Simulation summary

When the (101) face of tetragonal Nb₄VIr₅ in #123 (11.2 Å slab) is calculated with PET-MAD-S 1.6 (machine-learned potential), the γ_surf is 2.97 J/m².
When the (10-10) surface of Y3CuAl3Si2 in P-62m (11.9 Å film) is calculated with DFT-LDA (remark: doubtful: it includes the strain energy of another functional's geometry), the γ_surf is 1.45 J/m².
We ran DFT-LDA on the (112̄0) face of hexagonal CaPtAs in #187 (10.5 Å slab) (remark: doubtful: it includes the strain energy of another functional's geometry) and found that its γ_surf is 1.21 J/m².
When the (001) face of monoclinic CuAu₂Te₄ in #12 (12.1 Å slab) is calculated with HSE06 hybrid DFT (remark: doubtful: it includes the strain energy of another functional's geometry), the γ_surf is 0.06 J/m².
When the (110) face of tetragonal LaPt₂SnP in #129 (6.7 Å slab) is calculated with HSE06 hybrid DFT (remark: doubtful: it includes the strain energy of another functional's geometry), the γ_surf is 1.02 J/m².
We ran DFT-LDA on the (0001) face of hexagonal Pt₃In in #194 (9.2 Å slab) (remark: doubtful: it includes the strain energy of another functional's geometry) and found that its γ_surf is 1.76 J/m².
When the (100) surface of TaW5 in C2/m (9.5 Å film) is calculated with BEEF-vdW (remark: doubtful: it includes the strain energy of another functional's geometry), the γ_surf is 4.21 J/m².
When the (0001) face of hexagonal Bi₃Se₃O in #176 (12.1 Å slab) is calculated with SevenNet-0 (machine-learned potential), the γ_surf is 0.04 J/m².
We ran HSE06 hybrid DFT on the (110) face of orthorhombic Ru₄Ni in #71 (8.6 Å slab) (remark: doubtful: it includes the strain energy of another functional's geometry) and found that its γ_surf is 2.68 J/m².
We ran PET-OMat-S (machine-learned potential) on the (110) surface of Sc2CoAs in Amm2 (7.8 Å film) and found that its γ_surf is 1.05 J/m².
We ran SevenNet-l3i5 (machine-learned potential) on the (100) face of tetragonal Ti₂Ta₅ in #139 (4.9 Å slab) and found that its γ_surf is 2.05 J/m².
We ran vdW-DF3-opt2 on the (110) face of tetragonal Pt₄AuCu in #123 (7.8 Å slab) (remark: doubtful: it includes the strain energy of another functional's geometry) and found that its γ_surf is 2.01 J/m².
When the (110) surface of Tl4ZrTe4 in C2/m (12.1 Å film) is calculated with HSE06 hybrid DFT, the γ_surf is 0.25 J/m².
When the (110) face of monoclinic CuBi₃O₆ in #10 (9.5 Å slab) is calculated with GGA-PBEsol, the γ_surf is 0.45 J/m².
We ran mBEEF on the (100) face of D022 WNi₃ (7.1 Å slab) (remark: doubtful: it includes the strain energy of another functional's geometry) and found that its γ_surf is 2.78 J/m².
When the (100) face of tetragonal BaSe₂S in #113 (3.5 Å slab) is calculated with HSE06 hybrid DFT, the γ_surf is 0.41 J/m².
When the (100) face of monoclinic IrSnSe in #14 (11.8 Å slab) is calculated with optB86b-vdW (remark: doubtful: it includes the strain energy of another functional's geometry), the γ_surf is 1.31 J/m².
We ran HISS on the (100) face of tetragonal LaPtGe₃ in #107 (6.7 Å slab) (remark: doubtful: it includes the strain energy of another functional's geometry) and found that its γ_surf is 0.91 J/m².
We ran optB88-vdW on the (100) face of tetragonal MoGeSi in #129 (13.6 Å slab) (remark: doubtful: it includes the strain energy of another functional's geometry) and found that its γ_surf is 2.05 J/m².
We ran EAM (force field) on the (0001) surface of Ta2Mo3 in R-3m (18.5 Å film) and found that its γ_surf is 2.68 J/m².
When the (110) face of tetragonal Ti₂WAl in #123 (11.4 Å slab) is calculated with GGA-PBEsol, the γ_surf is 2.43 J/m².
When the (110) face of tetragonal Ru₄IrNiAl₄ in #99 (6.2 Å slab) is calculated with DFT-LDA (remark: doubtful: it includes the strain energy of another functional's geometry), the γ_surf is 2.60 J/m².
We ran r²SCAN+D3(BJ)-ATM on the (110) face of tetragonal Nb₅IrRh₄ in #123 (6.0 Å slab) (remark: doubtful: it includes the strain energy of another functional's geometry) and found that its γ_surf is 2.89 J/m².
We ran r²SCAN+SOC on the (100) face of tetragonal AgZn₂AlSe₄ in #121 (11.5 Å slab) (remark: doubtful: it includes the strain energy of another functional's geometry) and found that its γ_surf is 0.65 J/m².